At the LAK on r2SCAN geometries level, a Zn atom (bonded to 4 O; 2.47 Å from the defect) at interstitial H (charge +1; as a hydroxyl; nearest metals Zn at 2.5 Å, In at 2.8 Å, In at 2.8 Å, Ga at 3.0 Å and In at 3.1 Å) in amorphous InGaZnO4 (cooled at 270 K/ps) (remark: such values missed their lab check; a learned potential made the glass; the sign means little, as η is near 1) shows a ⁶⁷Zn quadrupole coupling constant (C_Q) of -20.6 MHz.